Calculated properties

| Crystal | Space group | System | Method | Average surface energy [J/m^2] | Mean direction-averaged surface stress (tensile positive) [N/m] |
|---|---|---|---|---|---|
| Mg4P6ON12 | I-43m | (211) surface, ending in half a plane of N over N and, on the other side, ending in half a plane of N over 2 P | r2SCAN | 2.23 | 0.3 |